Calculated properties

With r²SCAN, we obtain for the (110) surface of HfZr2Cu (space group P4/mmm) (4.4 Å film) a theoretical band gap of 0.00 eV.
With r²SCAN, we obtain for V3WC4 (space group Fmm2) a theoretical band gap of 0.00 eV.
With HISS+SOC, we obtain for the CaYPt₂(110) surface (space group P4/mmm, #123) (4.9 Å thick) a theoretical band gap of 0.00 eV.
With r²SCAN, we obtain for RhAl₃S₆ (space group R3̄, #148) a theoretical band gap of 1.27 eV.